Within GGA-PBE, CuRh2N2Cl2 [R3m] is found to have an electronic DOS in a window of about ±0.4 eV centered on the Fermi energy of 0.430 states/eV per atom.
The point defect Nb_Hf in HfTiN [No. 65] (1-in-8 replacement) was studied in WC, where its electronic DOS in a window of about ±0.4 eV centered on the Fermi energy equals 0.473 states/eV per atom.
A (110) film of PtCdPb (about 9 Å thick, with Hg for the outermost Cd) was studied in GGA-PBE (remark: doubtful), where its electronic DOS in a window of about ±0.2 eV centered on the Fermi energy equals 0.487 states/eV per atom.
Ga substituting for Al in ZnAl2 [P-3m1] (under -3% of biaxial strain in the (0001) plane ({111} on the underlying cubic axes), 25% Ga) was studied in GGA-PBEsol, where its electronic DOS in a window of about ±0.4 eV centered on the Fermi energy equals 0.352 states/eV per atom.
Within MACE-MPA-0 (machine-learned potential), Cu4Al3 [No. 166] (remark: without LO-TO splitting) is found to have a highest phonon wavenumber at q = 0 (without LO–TO splitting) of 289 cm^-1.
Within LDA, a (11-20)-oriented Li2ZrMoO6 surface [No. 148] (7.6 Å thick film) is found to have an IP of 7.03 eV.
A sheet of LaYGeI2 [No. 160] (thickness 1 layer) was studied in PET-OMAD-S+D3(BJ) (machine-learned potential), where its formation energy equals -1.34 eV/atom.
The point defect Cl_Te (3-fold site) in PtPdTe2S2 [No. 6] (1-in-8 replacement) was studied in vdW-DF-cx, where its electronic DOS in a window of about ±0.4 eV centered on the Fermi energy equals 0.354 states/eV per atom.